Cu₆TeSe₅ (No. 156), (0001) biaxial strain, ε = +2%; PW91 (remark: doubtful: the k-mesh, or the interpolation on it, may be too coarse); electronic DOS in a window of about ±0.4 eV centered on the Fermi energy 0.384 states/eV per atom